Calculated properties

alpha-GeTe (space group R3m), Ir_{Ge} defect by r2SCAN+rVV10 => distance from the Ir atom to its nearest neighbour, Te (charge +1) 2.70 Å, displacement of the Ir atom from the lattice site (charge +1) 0.27 Å, distance from the Ir atom to its nearest neighbour, Ge (charge -3) 2.45 Å, displacement of the Ir atom from the lattice site (charge -3) 2.99 Å